Calculated properties

With r2SCAN, we obtain for Ag at the Σ7 (0001) twist grain boundary in hcp Ru (one solute atom per 1.33 nm²) (remark: this method missed its lab check) an E_seg,min (from a bulk Ru substitutional site, negative if bound) of -0.76 eV.